Computed values

α-cristobalite SiO2(101) with 4.9 single silanols per nm², band of the O-H stretch of weakly hydrogen-bonded OH bonded to Si (the lower in wavenumber of 2 such; one mode per cell) at the reacting site before the step Sn-O-H* + HfCl4 → Sn-O-HfCl3* + HCl (earlier: SnCl4 binds at O-H and loses Cl as HCl, then H2O replaces the grafted group's Cl with OH, releasing HCl (three times)), 1.6 nm² cell / r2SCAN+rVV10 (remark: not checked against measurements) / infrared intensity I$_⊥$ (per cell, field perpendicular to the surface plane): 16 km/mol
β-Si$_3$N$_4$(0001) surface terminated with 6.0 NH$_2$ and 6.0 NH per nm², band of the rock of CH3 bonded to N (mixed with the antisymmetric N-C stretch of CH3 bonded to N; the 4th highest in wavenumber of 4 such; one mode per cell) at the reacting site after the step N-H* + SiMe3(NMe2) → N-SiMe2(NMe2)* + CH4, 1.5 nm² cell / rev-vdW-DF2 (remark: not checked against measurements; the product may have lower forms) / infrared intensity I$_⊥$ (per cell, field perpendicular to the surface plane): 0.2 km/mol
hydrogen-terminated silicon (100)-(2×1) with one hydrogen atom at each end of every dimer, band of the antisymmetric N-C stretch of CH3 bonded to N (mixed with the rock of CH3 bonded to N; one mode per cell) at the reacting site after the step Si-H* + Mo(NtBu)2(NMe2)2 → Si-Mo(NtBu)2(NMe2)* + HNMe2, 1.2 nm² cell / r2SCAN+rVV10 (remark: not checked against measurements; the product may have lower forms) / infrared intensity I$_⊥$ (per cell, field perpendicular to the surface plane): 0.0 km/mol